Simulation summary

| formula | case | method | remark | core-level O 1s binding energy (from the vacuum level of the adsorbate-free surface, calibrated to one measured line) [eV] | core-level O 1s binding-energy shift (relative to the substrate's own line) [eV] |
|---|---|---|---|---|---|
| α-cristobalite SiO2(101) with 4.9 single silanols per nm² | surface O atom (bonded to H and Si, and to Co of the adsorbate; level with the adsorbate-free surface's top heavy atom) beside the adsorbed product of the step O-H* + Co(iPr-amd)2 → O-Co(iPr-amd)* + HiPr-amd (iPr-amd = N,N'-diisopropylacetamidinato), coverage 0.61 per nm² | PBEsol ΔSCF on r2SCAN+rVV10 geometries | its lab check passed, but had no case like this; the product may have lower forms | 538.96 | 1.02 |
| bare monoclinic HfO2(-111) | O atom (bonded to C, and to Hf of the surface; O-C 1.27 Å, O-surface Hf 2.17 Å) of intact adsorbed W(CO)6, coverage 0.76 per nm² | HSE06 ΔSCF on r2SCAN+rVV10 geometries | its lab check passed, but had no case like this | 536.49 | 1.01 |
| clean wurtzite ZnO(10-10) | surface O atom (bonded to 3 Zn, and to Al of the adsorbate; 0.1 Å above the adsorbate-free surface's top heavy atom; one of 2 alike) beside the adsorbed product of the step AlMe3 → AlMe2* + Me*, 0.75 nm⁻² coverage | HSE06 ΔSCF on r2SCAN+rVV10 geometries | its lab check passed, but had no case like this; the product may have lower forms | 535.34 | -0.03 |